Task: estimate the HSE result for Mn$_{2}$WNb (space group P4/mmm) (P4/mmm-type order, 33% pairs of dissimilar atoms) (remark: doubtful: it includes the strain energy of another functional's geometry).
Answer: ΔE relative to the Fm$\bar{3}$m configuration 5.596 meV atom⁻¹

Q: What does GGA-PBEsol give for Fe$_{4}$Ni$_{3}$Co (space group R3m)?
A: The electronic DOS in a window of about ±0.2 eV centered on the Fermi energy is 1.215 states/eV per atom, the near-E$_{F}$ spin polarization is -31.96 % and the largest local magnetic moment (spin contribution) is 2.446 Bohr magnetons.

Q: What does HSE give for Sn2CuTe2F2 (space group P-4m2)?
A: The formation energy is -0.93 eV/atom.

Task: estimate the MACE-MPA-0 (machine-learned potential) result for TaTi$_{5}$Sb$_{2}$ (space group P$\bar{4}$m2) (-1% [001] uniaxial strain).
Answer: V/N 17.5 Å3/atom

Q: What does GGA-PBEsol give for Ga$_{3}$CoSc$_{3}$Ge$_{2}$ (space group P$\bar{6}$2m)?
A: The electronic DOS in a window of about ±0.2 eV centered on the Fermi energy is 0.304 states/eV per atom.

Task: estimate the HSE result for Zn$_{5}$Cd$_{3}$S$_{6}$Te$_{2}$ (space group P3m1) (ε$_{biax}$ = +0.8% in the (0001) plane).
Answer: lattice parameter a 4.120 Å, unit-cell parameter c 26.61 Å, calculated density 4.718 g cm⁻³, average nearest-neighbor distance 2.438 Å, shortest center-to-vertex distance in the Te coordination polyhedron 2.593 Å and first-shell Te bond distance (max.) 2.819 Å

Task: estimate the GGA-PBEsol result for MnCoNi6 (space group Pmm2) (-0.75% uniaxial strain along [001]).
Answer: lattice parameter a 4.015 Å, unit-cell edge length b 4.950 Å, unit-cell parameter c 4.256 Å, calculated density 9.150 g cm⁻³, average nearest-neighbor distance 2.439 Å and shortest center-to-vertex distance in the Co coordination polyhedron 2.443 Å

Q: What does TASK give for ScTlF$_{6}$ (space group R$\bar{3}$)?
A: The calculated lowest direct bandgap is 5.632 eV.